Q: What does LDA give for Cu$_{5}$In (Cmmm)?
A: The DOS within ~0.4 eV of E$_{F}$ is 0.298 states/eV per atom.

Q: What does r2SCAN+rVV10 give for the point defect $\mathrm{Zn_{Fe}}$ in ZrFeCo$_{4}$ (F$\bar{4}$3m) (1 in 4)?
A: The DOS within ~0.4 eV of E$_{F}$ is 0.907 states/eV per atom, the spin polarization near the Fermi level is -55.56 %, the total magnetic moment per cell is 31.36 μB and the largest local spin magnetic moment μ$_{spin}$ is 3.102 μB.

Task: estimate the PBEsol result for MgMnHfSe$_{4}$ (Imma).
Answer: DOS within ~0.4 eV of E$_{F}$ 0.204 states/eV per atom and largest local spin magnetic moment μ$_{spin}$ 4.212 μB

Q: What does TASK give for Ir2PtCuAl8 (P422)?
A: The DOS within ~0.4 eV of E$_{F}$ is 0.348 states/eV per atom.

Task: estimate the PBEsol result for the point defect $\mathrm{V_{Pd}}^{0}$ in Pd$_{4}$Zn$_{2}$GaSn (P4/mmm) (32-atom cell).
Answer: DOS within ~0.4 eV of E$_{F}$ 0.376 states/eV per atom

Task: estimate the r2SCAN+SOC result for La$_{5}$Sn$_{3}$Br (P6$_{3}$/mcm).
Answer: DOS within ~0.4 eV of E$_{F}$ 0.769 states/eV per atom

Task: estimate the HISS result for the point defect $\mathrm{Zr_{Al}}$ in L10 MnAl (1 in 16).
Answer: DOS within ~0.4 eV of E$_{F}$ 0.324 states/eV per atom, spin polarization near the Fermi level -40.90 %, total magnetic moment per cell 55 μB and largest local spin magnetic moment μ$_{spin}$ 3.800 μB

Q: What does r2SCAN give for WTa5Nb (Cm)?
A: The DOS within ~0.4 eV of E$_{F}$ is 1.107 states/eV per atom and the energy relative to the composition-weighted average of WNb$_{6}$ and WTa$_{6}$ in their C2/m forms is -4.115 meV per atom.

Q: What does OFR2 give for Cu$_{3}$AlGa$_{2}$Te$_{6}$ (P31m)?
A: The DOS within ~0.4 eV of E$_{F}$ is 0.250 states/eV per atom.

Task: estimate the r2SCAN result for Y$_{3}$PS$_{2}$ (C2/m).
Answer: DOS within ~0.4 eV of E$_{F}$ 0.352 states/eV per atom

Q: What does PBEsol give for Nb$_{8}$V$_{2}$Mo (C2/m)?
A: The DOS within ~0.4 eV of E$_{F}$ is 1.279 states/eV per atom, the arithmetic mean of the Voigt and Reuss shear moduli is 40.33 GPa, the Young's modulus E in the Hill approximation is 113.0 GPa, the polycrystalline Poisson's ratio ν (Hill average) is 0.401, the longitudinal wave speed c$_{L}$ in a polycrystal is 5.321 km s⁻¹ and the v$_{t}$ (polycrystal) is 2.164 km s⁻¹.

Task: estimate the r2SCAN+rVV10 result for Cu (C2/m).
Answer: DOS within ~0.4 eV of E$_{F}$ 0.274 states/eV per atom

Task: estimate the OFR2 result for the point defect $\mathrm{V_{Ta}}^{0}$ (site 2 of 3) in ordered Ta$_{0.4375}$Nb$_{0.5625}$ (Pm$\bar{3}$m) (32-atom cell).
Answer: DOS within ~0.4 eV of E$_{F}$ 1.228 states/eV per atom

Task: estimate the r2SCAN result for the point defect $\mathrm{Ce_{Ti}}$ in epsilon-Ti$_{2}$N (6.25% Ce).
Answer: DOS within ~0.4 eV of E$_{F}$ 0.628 states/eV per atom

Q: What does PBEsol give for the point defect $\mathrm{Sc_{i}}^{0}$ in ScCu$_{6}$O$_{8}$ (Fm$\bar{3}$m) (30-atom cell)?
A: The DOS within ~0.4 eV of E$_{F}$ is 0.434 states/eV per atom.

Q: What does WC give for Sr$_{3}$Al$_{2}$SnO$_{9}$ (P$\bar{3}$m1)?
A: The DOS within ~0.4 eV of E$_{F}$ is 0.584 states/eV per atom.